{"formula": "F-terminated Si(100)-(2×1) (one F per dimer atom)", "case": "etch step (*Si)2(*SiF)SiF + HF(g) → (*Si)(*SiF)SiF2 + *SiH (HF breaking the Si-Si back bond; biaxially strained by +2%), A_cell = 1.23 nm²", "xc": "transition-state theory on r2SCAN+rVV10", "remark": "this method missed its lab check on barriers", "log10(r/s⁻¹) for barrier crossing per vacant site from the gas at 1 Torr and 25 °C": -14.6, "log10(r/s⁻¹) for barrier crossing per vacant site from the gas at 1 Torr and 250 °C": -7.1, "log10(r/s⁻¹) for barrier crossing per vacant site from the gas at 1 Torr and 600 °C": -3.0, "log10 of the rate constant in s⁻¹ for reaction from the adsorbed state at 25 °C": -11.9, "log10 of the rate constant in s⁻¹ for reaction from the adsorbed state at 250 °C": -1.6, "log10 of the rate constant in s⁻¹ for reaction from the adsorbed state at 600 °C": 3.8}
{"formula": "α-cristobalite SiO2(101) with 4.9 single silanols per nm²", "case": "reaction O-Mo(NtBu)2(NMe2)* + H2O → O-Mo(NtBu)2(OH)* + HNMe2 (co-reactant's ligand exchange; following O-H* + Mo(NtBu)2(NMe2)2 → O-Mo(NtBu)2(NMe2)* + HNMe2; the grafted Mo is bonded to one O of the surface), 1.63 nm² cell", "xc": "transition-state theory on rev-vdW-DF2//r2SCAN+rVV10", "remark": "r2SCAN+rVV10 missed its lab check on barriers; the products lie above the transition state", "log10(rate/s⁻¹) per free site from the gas at 1 Torr, 100 °C": 3.6, "log10(rate/s⁻¹) per free site from the gas at 1 Torr, 200 °C": 3.0, "log10(rate/s⁻¹) per free site from the gas at 1 Torr, 300 °C": 2.7, "log10(rate/s⁻¹) per free site from the gas at 1 Torr, 400 °C": 2.5, "log10 of the rate constant in s⁻¹ from the adsorbed state at 100 °C": 6.0, "log10 of the rate constant in s⁻¹ from the adsorbed state at 200 °C": 7.2}